DFT results

## sodium zinc vanadium oxide NaZnVO4 (No. 63)
GGA-PBEsol results
density: 4.057 g/cm³
mean distance to the nearest neighbour: 1.819 Å
lattice constant a: 5.627 Å
lattice constant b: 8.684 Å
lattice constant c: 6.811 Å
mean distance from the Zn site to its 2 nearest neighbours: 1.970 Å

## Pb2SnNbO6 (P4/mmm)
GGA-PBE results
density: 8.426 g/cm³
mean distance to the nearest neighbour: 2.204 Å
lattice constant a: 5.871 Å
lattice constant c: 4.128 Å
mean distance from the Nb site to its 6 nearest neighbours: 2.020 Å

## P2S3Ti3 (No. 189)
GGA-PBEsol results
density: 3.864 g/cm³
mean distance to the nearest neighbour: 2.415 Å
lattice constant a: 6.716 Å
lattice constant c: 3.320 Å
mean distance from the Ti site to its 7 nearest neighbours: 2.515 Å

## lithium gallium telluride LiGaTe2 (No. 160)
GGA-PBEsol results
density: 4.731 g/cm³
mean distance to the nearest neighbour: 2.589 Å
lattice constant a: 4.340 Å
lattice constant c: 21.42 Å
mean distance from the Ga site to its 4 nearest neighbours: 2.692 Å